With r2SCAN+rVV10, we obtain for the P21/c monoclinic phase of HfO2 with La dopants at 12.5% of cation sites and charge-neutralizing O vacancies at 3.12% of sites (zero external stress, random alloy modelled by one Hf28La4O62 SQS) (remark: not checked against measurements) a Hill-averaged bulk modulus of 179 GPa and a VRH shear modulus of 85 GPa.
With r2SCAN+rVV10, we obtain for a t-Hf0.5Zr0.5O2 (100) slab in vacuum (P42/nmc, 5 cation layers) (bare slab with cations ordered in alternating Hf and Zr planes, Miller indices for a 3.6 × 3.6 × 5.2 Å cell) (remark: not checked against measurements) a cation sublattice layer spacing L1–L2 (L1 at the surface, both faces averaged) of 1.349 angstrom and a cation sublattice layer spacing L2–L3 (L1 at the surface, both faces averaged) of 2.003 angstrom.